formula  space group  theory  result
As1 Os1 P1  Pmn21, #31  r2SCAN  ε_inf 17.08; min. optical phonon freq. (Γ point) 146 cm-1; wavenumber of the highest vibrational mode at the Brillouin zone center with TO–LO splitting 488 cm-1
C1 N2 O4 Pr2 Si1  P-1, #2  r2SCAN  ε_inf 3.78
PbSnF4 (lead tin fluoride)  P2/c, #13  r2SCAN  ε_inf 3.56
Al2 Na1 Rb1 Te4  I422, #97  r2SCAN  ε_inf 5.91
NaAl(SO4)2  P-3  r2SCAN  ε_inf 2.42; lowest optical phonon frequency -18 cm-1; wavenumber of the highest vibrational mode at the Brillouin zone center with TO–LO splitting 1317 cm-1
TiO(OH)2  Pbam  r2SCAN  ε_inf 5.09; lowest optical phonon frequency -335 cm-1; wavenumber of the highest vibrational mode at the Brillouin zone center with TO–LO splitting 3343 cm-1; maximum principal refractive index n_max 2.75; largest principal Born effective charge of Ti 10.48 e
Ac2 Hf3 O9  P-3c1, #165  r2SCAN  ε_inf 4.23; min. optical phonon freq. (Γ point) 50 cm-1; wavenumber of the highest vibrational mode at the Brillouin zone center with TO–LO splitting 848 cm-1; average polar-mode frequency ⟨ω⟩ 126 cm-1
Cu1 K2 Sb1  Cmcm, #63  r2SCAN  ε_inf 6.26
Be2 Cl6 Zn1  Ccce, #68  r2SCAN  ε_inf 2.95
Hf1 O3 Rb2  Cmcm, #63  r2SCAN  ε_inf 2.97; min. optical phonon freq. (Γ point) 20 cm-1; wavenumber of the highest vibrational mode at the Brillouin zone center with TO–LO splitting 746 cm-1
AgReO4 (silver perrhenate)  I41/a, #88  r2SCAN  ε_inf 4.52
Cl6 Cu1 Ho1 Sn1  R3, #146  r2SCAN  ε_inf 3.69; min. optical phonon freq. (Γ point) 46 cm-1; wavenumber of the highest vibrational mode at the Brillouin zone center with TO–LO splitting 290 cm-1; average polar-mode frequency ⟨ω⟩ 78 cm-1